r2SCAN+rVV10 predicts that NaYSe2 (sodium yttrium selenide) (space group R-3m, No. 166) has an electron band mass of 0.52 m_e. r2SCAN+rVV10 predicts that InAl2P3 (indium aluminum phosphide) (space group Imm2, No. 44) has an electron band mass of 0.35 m_e. r2SCAN meta-GGA gives Mg2GaTaO6 (magnesium gallium tantalum oxide) (space group R3, No. 146) an electron band mass of 1.13 m_e. r2SCAN+rVV10 predicts that KCaI3 (potassium calcium iodide) (space group Pnma, No. 62) has an electron band mass of 1.72 m_e. r2SCAN+rVV10 predicts that Mn4Se3S (space group Pm-3m) has an electron band mass of 1.36 m_e. r2SCAN+rVV10 gives Zr2I3Br (space group Pmn21) an electron band mass of 1.12 m_e. r2SCAN meta-GGA predicts that CaMgZnP2 (calcium magnesium zinc phosphide) (space group P3m1, No. 156) has an electron band mass of 0.40 m_e. r2SCAN meta-GGA gives KLaSn2O6 (potassium lanthanum tin oxide) (space group Pmn2_1, No. 31) an electron band mass of 0.39 m_e.